HfFeCoB2 [I-4m2]
functional: DFT (r2SCAN)
unscreened Drude plasma energy: 4.68 eV
lowest of the three principal unscreened plasma energies: 4.04 eV
lowest bulk plasmon energy: 20.80 eV
quasi-static Q_LSPR (−ε1/ε2) at 633 nm: 0.03
αs (opaque sample): 40 %
daylight transmission at 10 nm thickness: 23 %

Pd₂AgAu [Imma, #74]
functional: DFT (r2SCAN)
unscreened Drude plasma energy: 5.66 eV
lowest of the three principal unscreened plasma energies: 5.49 eV
quasi-static Q_LSPR (−ε1/ε2) at 633 nm: 0.46
αs (opaque sample): 35 %
daylight transmission at 10 nm thickness: 30 %
hyperbolic bandwidth: 0.00 eV

Rh5Zn [P4/mmm]
functional: DFT (r2SCAN)
unscreened Drude plasma energy: 6.49 eV
lowest of the three principal unscreened plasma energies: 5.43 eV
quasi-static Q_LSPR (−ε1/ε2) at 633 nm: 0.91
αs (opaque sample): 20 %
daylight transmission at 10 nm thickness: 12 %
hyperbolic bandwidth: 0.00 eV

La₃MgRh [C2/m, #12]
functional: DFT (r2SCAN)
unscreened Drude plasma energy: 2.79 eV
lowest of the three principal unscreened plasma energies: 2.42 eV
lowest bulk plasmon energy: 10.77 eV
quasi-static Q_LSPR (−ε1/ε2) at 633 nm: 0.40
αs (opaque sample): 39 %
daylight transmission at 10 nm thickness: 28 %

La₂PtCu [Amm2, #38]
functional: DFT (r2SCAN)
unscreened Drude plasma energy: 4.31 eV
lowest of the three principal unscreened plasma energies: 3.78 eV
lowest bulk plasmon energy: 11.44 eV
quasi-static Q_LSPR (−ε1/ε2) at 633 nm: 0.22
αs (opaque sample): 42 %
daylight transmission at 10 nm thickness: 38 %

Na2Ag3Zn [R-3m]
functional: DFT (r2SCAN)
unscreened Drude plasma energy: 4.74 eV
lowest of the three principal unscreened plasma energies: 4.55 eV
lowest bulk plasmon energy: 8.00 eV
quasi-static Q_LSPR (−ε1/ε2) at 633 nm: 2.3
αs (opaque sample): 18 %
daylight transmission at 10 nm thickness: 40 %

Y₄Ag₃Sn [I4/mmm, #139]
functional: DFT (r2SCAN)
unscreened Drude plasma energy: 3.10 eV
lowest of the three principal unscreened plasma energies: 2.93 eV
lowest bulk plasmon energy: 11.66 eV
quasi-static Q_LSPR (−ε1/ε2) at 633 nm: 0.08
αs (opaque sample): 48 %
daylight transmission at 10 nm thickness: 35 %

Sc2Nb3Si4 [P21/c]
functional: DFT (r2SCAN)
unscreened Drude plasma energy: 2.48 eV
lowest of the three principal unscreened plasma energies: 2.31 eV
lowest bulk plasmon energy: 18.39 eV
αs (opaque sample): 47 %
daylight transmission at 10 nm thickness: 25 %
hyperbolic bandwidth: 0.00 eV

CoPd₂Ag [P4/mmm, #123]
functional: DFT (r2SCAN)
unscreened Drude plasma energy: 4.85 eV
lowest of the three principal unscreened plasma energies: 3.33 eV
quasi-static Q_LSPR (−ε1/ε2) at 633 nm: 0.73
αs (opaque sample): 30 %
daylight transmission at 10 nm thickness: 24 %
hyperbolic bandwidth: 0.00 eV

LaPd₂Cu₃ [P6/mmm, #191]
functional: DFT (r2SCAN)
unscreened Drude plasma energy: 3.54 eV
lowest of the three principal unscreened plasma energies: 3.31 eV
lowest bulk plasmon energy: 7.08 eV
quasi-static Q_LSPR (−ε1/ε2) at 633 nm: 0.24
αs (opaque sample): 36 %
daylight transmission at 10 nm thickness: 28 %

Ti₃MnRu₂Al₃ [P6̄2m, #189]
functional: DFT (r2SCAN)
unscreened Drude plasma energy: 2.47 eV
lowest of the three principal unscreened plasma energies: 2.02 eV
lowest bulk plasmon energy: 18.20 eV
αs (opaque sample): 45 %
daylight transmission at 10 nm thickness: 13 %
hyperbolic bandwidth: 0.00 eV

Sc2Pd2Bi [P4/mbm]
functional: DFT (r2SCAN)
unscreened Drude plasma energy: 4.57 eV
lowest of the three principal unscreened plasma energies: 3.10 eV
lowest bulk plasmon energy: 12.17 eV
quasi-static Q_LSPR (−ε1/ε2) at 633 nm: 0.04
αs (opaque sample): 39 %
daylight transmission at 10 nm thickness: 21 %

Y₄Pd₆Pt₇ [Im3̄m, #229]
functional: DFT (r2SCAN)
unscreened Drude plasma energy: 2.98 eV
lowest bulk plasmon energy: 11.54 eV
αs (opaque sample): 44 %
daylight transmission at 10 nm thickness: 18 %
absorptive part ε2 of the interband dielectric function averaged from 800 to 2500 nm: 26

La₂Ni₂AsP [P6̄m2, #187]
functional: DFT (r2SCAN)
unscreened Drude plasma energy: 2.65 eV
lowest of the three principal unscreened plasma energies: 1.70 eV
lowest bulk plasmon energy: 14.45 eV
αs (opaque sample): 55 %
daylight transmission at 10 nm thickness: 31 %
hyperbolic bandwidth: 0.00 eV

FeRuP [P4/nmm]
functional: DFT (r2SCAN)
unscreened Drude plasma energy: 2.25 eV
lowest of the three principal unscreened plasma energies: 1.91 eV
lowest bulk plasmon energy: 23.79 eV
αs (opaque sample): 42 %
daylight transmission at 10 nm thickness: 14 %
hyperbolic bandwidth: 0.00 eV

Pt₂Sn [Pnma, #62]
functional: DFT (r2SCAN)
unscreened Drude plasma energy: 4.73 eV
lowest of the three principal unscreened plasma energies: 4.32 eV
quasi-static Q_LSPR (−ε1/ε2) at 633 nm: 0.10
αs (opaque sample): 41 %
daylight transmission at 10 nm thickness: 25 %
hyperbolic bandwidth: 0.00 eV

Mn₂SiB₂ [Cmmm, #65]
functional: DFT (r2SCAN)
unscreened Drude plasma energy: 2.68 eV
lowest of the three principal unscreened plasma energies: 2.61 eV
αs (opaque sample): 46 %
daylight transmission at 10 nm thickness: 24 %
absorptive part ε2 of the interband dielectric function averaged from 800 to 2500 nm: 38

Ba₂Cu₅Al₅ [Amm2, #38]
functional: DFT (r2SCAN)
unscreened Drude plasma energy: 2.78 eV
lowest of the three principal unscreened plasma energies: 2.56 eV
lowest bulk plasmon energy: 11.37 eV
quasi-static Q_LSPR (−ε1/ε2) at 633 nm: 0.14
αs (opaque sample): 41 %
daylight transmission at 10 nm thickness: 21 %

Ba3Rh2Zn4 [C2/m]
functional: DFT (r2SCAN)
unscreened Drude plasma energy: 3.37 eV
lowest of the three principal unscreened plasma energies: 2.67 eV
lowest bulk plasmon energy: 9.25 eV
quasi-static Q_LSPR (−ε1/ε2) at 633 nm: 0.15
αs (opaque sample): 43 %
daylight transmission at 10 nm thickness: 28 %

LaZn₄Si₃ [P4/mmm, #123]
functional: DFT (r2SCAN)
unscreened Drude plasma energy: 4.32 eV
lowest of the three principal unscreened plasma energies: 2.65 eV
lowest bulk plasmon energy: 14.40 eV
quasi-static Q_LSPR (−ε1/ε2) at 633 nm: 0.14
αs (opaque sample): 39 %
daylight transmission at 10 nm thickness: 19 %

Ru₅IrGa₆ [Immm, #71]
functional: DFT (r2SCAN)
unscreened Drude plasma energy: 6.47 eV
lowest of the three principal unscreened plasma energies: 6.16 eV
lowest bulk plasmon energy: 19.74 eV
αs (opaque sample): 38 %
daylight transmission at 10 nm thickness: 44 %
hyperbolic bandwidth: 0.00 eV

Sc₆As₃P₂Se [C2/m, #12]
functional: DFT (r2SCAN)
unscreened Drude plasma energy: 3.39 eV
lowest of the three principal unscreened plasma energies: 3.30 eV
lowest bulk plasmon energy: 0.81 eV
spectral width of the transmission window above the plasmon: 0.00 eV
αs (opaque sample): 61 %
daylight transmission at 10 nm thickness: 34 %

V₆MoAl [Amm2, #38]
functional: DFT (r2SCAN)
unscreened Drude plasma energy: 3.45 eV
lowest of the three principal unscreened plasma energies: 2.73 eV
lowest bulk plasmon energy: 20.76 eV
quasi-static Q_LSPR (−ε1/ε2) at 633 nm: 0.11
αs (opaque sample): 36 %
daylight transmission at 10 nm thickness: 19 %

LaCuGa₂Si [Imm2, #44]
functional: DFT (r2SCAN)
unscreened Drude plasma energy: 3.72 eV
lowest of the three principal unscreened plasma energies: 2.88 eV
lowest bulk plasmon energy: 14.11 eV
αs (opaque sample): 40 %
daylight transmission at 10 nm thickness: 18 %
hyperbolic bandwidth: 0.00 eV